## a-InGaZnO4 at a low density of 5.53 g/cm³, O atom (bonded to 2 Ga and 1 Zn; 3.21 Å from the defect) at an O vacancy (charge 0; the missing O was bonded to 1 In and 2 Ga; nearest metals Ga at 1.5 Å, In at 1.7 Å, Ga at 2.5 Å, Zn at 3.3 Å and In at 3.4 Å)
HSE06 on r²SCAN geometries results
remark: such values missed their lab check; a learned potential made the glass
C_Q (e²qQ/h) of ¹⁷O: 6.24 MHz

## amorphous In-Ga-Zn oxide (In:Ga:Zn = 2:1:1), O atom (bonded to 2 In and 1 Ga; 2.95 Å from the defect) at an O vacancy holding one H (charge +1; as H on metal; the missing O was bonded to 1 In, 1 Ga and 1 Zn; nearest metals Ga at 1.8 Å, In at 2.3 Å, Zn at 2.6 Å, Ga at 3.3 Å and Zn at 3.5 Å)
HSE06 on r²SCAN geometries results
remark: such values missed their lab check; a learned potential made the glass
C_Q (e²qQ/h) of ¹⁷O: 4.11 MHz

## amorphous In-Ga-Zn oxide (In:Ga:Zn = 2:2:1), O atom (bonded to 1 In, 2 Ga and 1 Zn; 2.40 Å from the defect) at interstitial H (charge -1; as H on metal; nearest metals Ga at 1.8 Å, Zn at 1.9 Å, In at 2.0 Å, Ga at 3.3 Å and Zn at 3.7 Å)
HSE06 on r²SCAN geometries results
remark: such values missed their lab check; a learned potential made the glass; usually not the lowest form at this charge
C_Q (e²qQ/h) of ¹⁷O: -4.40 MHz

## amorphous InGaZnO_x (In/Ga/Zn molar ratio 2/1/2), O atom (bonded to 2 In and 1 Zn; 3.31 Å from the defect) at interstitial H (charge -1; as a hydroxyl; nearest metals In at 2.6 Å, Zn at 2.7 Å, In at 2.7 Å, In at 2.7 Å and In at 2.8 Å)
LAK on r²SCAN geometries results
remark: such values missed their lab check; a learned potential made the glass; it may ionize in a larger cell; metals trap two of the electrons, and in HSE06 such forms are almost never as stable as charge +1; includes a lasting rearrangement of the glass
C_Q (e²qQ/h) of ¹⁷O: 3.82 MHz

## amorphous InGaZnO_x (In/Ga/Zn molar ratio 3/1/2), O atom (bonded to 2 In, 1 Ga and 1 Zn; 2.73 Å from the defect) at interstitial H (charge +1; as a hydroxyl; nearest metals Zn at 2.3 Å, Ga at 2.4 Å, Zn at 2.7 Å, In at 2.8 Å and Ga at 2.9 Å)
LAK on r²SCAN geometries results
remark: such values missed their lab check; a learned potential made the glass
C_Q (e²qQ/h) of ¹⁷O: 3.31 MHz

## amorphous In-Zn-O with In:Zn = 1:1, O atom (bonded to 3 In and 1 Zn at 1.98 to 2.33 Å), pristine, quenched model 3
r²SCAN with semicore states results
remark: such values missed their lab check; a learned potential made the glass
C_Q (e²qQ/h) of ¹⁷O: 3.07 MHz

## amorphous InGaZnO_x (In/Ga/Zn molar ratio 1/1/2), O atom (bonded to 1 In, 1 Ga and 2 Zn at 1.94 to 2.14 Å), pristine, quenched model 5
r²SCAN with semicore states results
remark: such values missed their lab check; a learned potential made the glass
C_Q (e²qQ/h) of ¹⁷O: 2.85 MHz

## In2O3 in the amorphous state, O atom (bonded to 4 In at 2.18 to 2.28 Å), pristine, quenched model 2
HSE06 on r²SCAN geometries results
remark: such values missed their lab check; a learned potential made the glass
C_Q (e²qQ/h) of ¹⁷O: 1.03 MHz